Simulation summary

Q: What does GGA-PBEsol give for MnP-type NiGe(001) surface (5.8 Å slab)?
A: The D(E) averaged from about 0.2 eV below to about 0.2 eV above EF is 0.573 states/eV per atom.

Task: estimate the revPBE result for the (010) surface of Co3NiSi2 in P21/m (7.3 Å film).
Answer: D(E) averaged from about 0.2 eV below to about 0.2 eV above EF 1.272 states/eV per atom